Computed values

SevenNet-0 (machine-learned potential) predicts that ZrTeF2 (Pmmn) (remark: without LO-TO splitting) has a highest-frequency Γ mode without LO–TO splitting of 339 cm^-1.

r²SCAN gives HfZrTi2Nb4Ge4 (Amm2) (+1% uniaxial strain along [100]) a DOS within ~0.4 eV of EF of 0.537 states/eV per atom, an energy difference ΔE with respect to the unstrained lattice of 1.502 meV per atom and an applied uniaxial stress (σ > 0 for tension) of 2.779 GPa.

GGA-PBEsol predicts that RhCrV2Ta2 (No. 6) has a DOS within ~0.4 eV of EF of 0.782 states/eV per atom.

r²SCAN predicts that NaTlO (Pmmn) has a hole eff. mass (directional harmonic avg.) of 0.855 m_0.